r2SCAN+SOC run on orthorhombic BaSi2, mobile electrons (remark: The undoped crystal's own electrons and holes change the coefficient by 10 μV/K or more up to 10¹⁸ per cm³ at 900 K, and the second set's often at heavier doping and lower temperature too. Those values hang on the gap, and on giving electrons and holes the same relaxation time. r2SCAN usually makes a gap too narrow. HSE06 gives these bands a gap of 1.28 eV) finished: Seebeck coefficient S at T = 900 K and doping concentration 1e+18 cm⁻³ = -560 uV/K, Seebeck coefficient S at T = 900 K and doping concentration 1e+19 cm⁻³ = -538 uV/K, Seebeck coefficient S at T = 900 K and doping concentration 1e+20 cm⁻³ = -345 uV/K, Seebeck coefficient S at T = 900 K and doping concentration 1e+21 cm⁻³ = -161 uV/K
DFT (r2SCAN) run on monoclinic Cu1 S3 Sn1 Y1 (P21/m) finished: average total dielectric constant (electronic + ionic) = 20.7, average polar phonon energy = 30 meV, mean phonon frequency = 21 meV